Compound, Space group, System, Functional, Remark, Result
Ca3Au4Zn2In2, P-3m1, "neutral Au interstitial, 33-atom cell", HSE06, -, density of states N(E) averaged over approximately EF ± 0.4 eV 0.361 states/eV per atom
tetragonal intermetallic TiAg2Al, P4/mmm, "(110)-oriented surface, 6.3 Å thick", PBEsol+DMFT, -, calculated VBM–CBM gap 0.0 eV
monoclinic intermetallic Ba3Au9Sn2, C2/m, "neutral Sn vacancy (V_Sn), 28 atoms per supercell, pure elements as reference", r²SCAN, -, defect formation enthalpy ΔHf 0.9 eV
orthorhombic cesium calcium bromide, Cmcm, "(100)-oriented surface, 6.4 Å thick", HSE12s, -, ionization potential (IP) 5.7 eV
intermetallic Ca2MgPt2, -, "film, in (100) orientation,, ~9 Å thick, outermost Ca replaced by Ba", r²SCAN, doubtful, density of states N(E) averaged over approximately EF ± 0.2 eV 0.432 states/eV per atom
MgZnSe2, Cm, "Al substituting for Zn (site 1 of 4), 1 in 8", r²SCAN, -, cell parameter a 27.70 Å; b-axis length 4.172 Å; c lattice constant 7.096 Å; avg. dopant–NN distance (4 neighbors) 2.453 Å; relative change in volume per atom 0.979 %
monoclinic magnesium zinc cadmium telluride (Mg4Zn3CdTe8), C2, -, PET-OMat-S+D3(BJ) (machine-learned potential), -, arithmetic mean of the Voigt and Reuss shear moduli 14.97 GPa; modulus of elasticity (Hill average) 40.12 GPa; highest Γ-point phonon frequency of the simulation cell 271.0 cm^-1; enthalpy of mixing ΔH_mix from the I-42d end members MgZnTe2 and MgCdTe2 2.561 meV atom⁻¹; Poisson's ratio (Hill) 0.340; longitudinal wave speed cL in a polycrystal 3.618 km s⁻¹
hexagonal Ca2Cu2AsSb, P-6m2, "neutral Cu vacancy (V_Cu) (next to 3 As), 24-atom supercell", HSE06, -, density of states N(E) averaged over approximately EF ± 0.4 eV 0.119 states/eV per atom